DFT results

According to r2SCAN meta-GGA, Mg4Pb4S7Se [C2/m] has a unit cell dimension a of 26.64 angstrom, a lattice parameter b of 3.949 angstrom and a c of 6.845 angstrom.

At the r2SCAN meta-GGA level, Na3InSb2 [P2_1/c] shows a unit cell dimension a of 10.40 angstrom, a lattice parameter b of 7.959 angstrom, a c of 16.61 angstrom and an angle β between the conventional lattice vectors a and c of 92.64 degrees.